Computed values

Q: What does PBEsol ΔSCF on HSE06 geometries give for the mean line of the regular O atoms inside the amorphous SiO2 in a stack of amorphous SiO2 capped with amorphous Hf0.5Zr0.5O2 (remark: one small model of the interface; includes this model's interface dipole)?
A: The O 1s chemical shift from the average binding energy in the bulk-like region of the amorphous Hf0.5Zr0.5O2 is 1.84 eV.

Q: What does PBEsol ΔSCF on r2SCAN geometries give for the V_Sc defect in cubic scandium oxide (Ia-3, cubic) (charge -3, on the Sc site with 6 O at 2.12 Å, atom: O with 3 Sc at 1.97 to 2.08 Å, 2.4 Å from the defect) (remark: such values missed their lab check)?
A: The O 1s core-level shift relative to the perfect crystal is -1.31 eV.

Q: What does r2SCAN ΔSCF on HSE06+D3(BJ) geometries give for an O atom (bonded to 1 H at 0.98 Å and 2 Hf at 2.11 to 2.12 Å; bonded to the added H; 6.4 Å into the amorphous HfO2 from the interface) at interstitial H (charge +1; 5.9 Å into the amorphous HfO2 from the interface) in a stack of a-HfO2/ML-MoS2 (remark: atoms' shifts narrowly missed their lab check; one small model of the interface)?
A: The ΔEB(O 1s) referenced to the average line position inside the a-HfO2 layer without the defect is 1.67 eV.

Task: estimate the HSE06 ΔSCF on r2SCAN geometries result for an O atom (neighbours Ga at 1.82 Å (which has 4 O), Zn at 1.97 Å (3 O), In at 2.09 Å (5 O); 2.41 Å from the defect) at an O vacancy (charge 0; the missing O was bonded to 1 In, 1 Ga and 1 Zn; nearest metals Zn at 1.7 Å, Ga at 1.7 Å, In at 2.5 Å, Ga at 2.6 Å and In at 2.9 Å) in amorphous InGaZnO4 (remark: not checked against measurements; a learned potential made the glass; includes a lasting rearrangement of the glass).
Answer: O 1s BE shift vs. mean O BE of the defect-free film 0.02 eV

Q: What does LAK ΔSCF on r2SCAN geometries give for an O atom (neighbours Zn at 1.99 Å (which has 3 O), In at 2.08 Å (5 O), In at 2.11 Å (5 O), Zn at 2.42 Å (4 O); 2.39 Å from the defect) at an O vacancy (charge 0; the missing O was bonded to 1 In and 3 Zn; nearest metals Zn at 1.5 Å, Zn at 1.7 Å, Zn at 1.7 Å, Zn at 2.7 Å and In at 3.0 Å) in amorphous indium zinc oxide with an atomic In:Zn ratio of 1:1 (remark: not checked against measurements; a learned potential made the glass; it may ionize in a larger cell; includes a lasting rearrangement of the glass)?
A: The O 1s BE shift vs. mean O BE of the defect-free film is 0.05 eV.

Task: estimate the r2SCAN ΔSCF on r2SCAN+rVV10 geometries result for an O atom (bonded to Ru, and to Al and 2 Ru of the surface; one of 4 alike) of intact adsorbed RuO4 on clean RuAl(110) surface (coverage 1.00 per nm²) (remark: not checked against measurements; partly dissociated, with a bond stretched by over 18%; at best metastable, as a reacted form is lower).
Answer: chemical shift of the oxygen 1s binding energy relative to oxygen bonded to ruthenium in RuO4 vapour, corrected by adding the work function of the adsorbate-free surface -4.47 eV, O 1s binding-energy shift excluding final-state relaxation, relative to O bound to Ru in gaseous RuO4 and aligned to the vacuum level by adding the adsorbate-free work function -1.25 eV and O 1s BE shift due to final-state effects, referenced to O bound to Ru in RuO4 vapor (WF of the adsorbate-free surface added to the BE) -3.22 eV

Task: estimate the r2SCAN ΔSCF on r2SCAN+rVV10 geometries result for an O atom (bonded to H and C; donating an H bond to O) of intact adsorbed acetylacetone (enol) on amorphous HfO2 with a surface OH density of 6.7 nm⁻² (coverage 0.84 per nm²) (remark: not checked against measurements; one small patch, and a learned potential made the glass).
Answer: core-level O 1s binding-energy shift (relative to O bonded to H and C in gaseous Hacac) -0.11 eV, initial-state part of the O 1s shift (relative to O bonded to H and C in gaseous Hacac) 1.03 eV and final-state (screening) part of the O 1s shift (relative to O bonded to H and C in gaseous Hacac) -1.14 eV

Task: estimate the r2SCAN ΔSCF on r2SCAN+rVV10 geometries result for an O atom (in C3H9O3Si; bonded to 2 O) of the adsorbed product of the step O-SiMe3* + O3 → O-SiMe2(OOOMe)* (earlier: SiMe3(NMe2) binds at O-H and loses NMe2 as HNMe2) on low-cristobalite SiO2 (101) facet terminated by single silanols at 4.9/nm² (coverage 0.61 per nm²) (remark: not checked against measurements; the product may have lower forms; less sure, as electrons probably drifted into a level that the hole pulls down).
Answer: core-level O 1s binding-energy shift (relative to O bonded to 2 O in gaseous O3) -6.30 eV and final-state (screening) part of the O 1s shift (relative to O bonded to 2 O in gaseous O3) -2.31 eV

Task: estimate the PBEsol ΔSCF on r2SCAN geometries result for Al on Ga's site next to interstitial O in beta-Ga2O3 (C2/m) (charge -2, on the Ga site with 6 O at 1.94 to 2.08 Å, atom: O with 4 Ga at 2.03 to 2.07 Å and 3 O at 2.38 to 2.41 Å, part of the defect) (remark: such values missed their lab check).
Answer: ΔEB(O 1s) relative to the perfect-crystal O site average -2.15 eV

Task: estimate the HSE06 ΔSCF result for an O atom (bonded to 2 Si at 1.62 to 1.63 Å with an angle of 122°; 5.5 Å into the amorphous SiO2 from the interface) in a stack of model 2 of the amorphous HfO2/amorphous SiO2 heterostructure (remark: atoms' shifts narrowly missed their lab check; one small model of the interface; includes this model's interface dipole).
Answer: O 1s chemical shift from the average binding energy in the bulk-like region of the amorphous HfO2 1.74 eV

Q: What does HSE06 ΔSCF on r2SCAN geometries give for an O atom (neighbours Ga at 1.79 Å (which has 4 O), Ga at 1.88 Å (3 O), Zn at 2.03 Å (6 O); 2.68 Å from the defect) at an O vacancy (charge 0; the missing O was bonded to 1 In and 2 Ga; nearest metals Ga at 1.2 Å, In at 1.9 Å, Ga at 2.1 Å, Ga at 3.3 Å and Zn at 3.4 Å) in amorphous In-Ga-Zn oxide (In:Ga:Zn = 2:1:2) (remark: not checked against measurements; a learned potential made the glass; it may ionize in a larger cell)?
A: The O 1s BE shift vs. mean O BE of the defect-free film is 0.02 eV.

Q: What does PBEsol ΔSCF on r2SCAN+rVV10 geometries give for an O atom (bonded to Mo, and to Ti of the surface) of intact adsorbed MoO2Cl2 on clean C54-TiSi2(001) (coverage 0.64 per nm²) (remark: not checked against measurements; the thin slab distorts; the surface is metastable, as it has a lower form; partly dissociated, with a bond stretched by over 18%; at best metastable, as a reacted form is lower)?
A: The chemical shift of the oxygen 1s binding energy relative to oxygen bonded to molybdenum in MoO2Cl2 vapour, corrected by adding the work function of the adsorbate-free surface is -4.61 eV.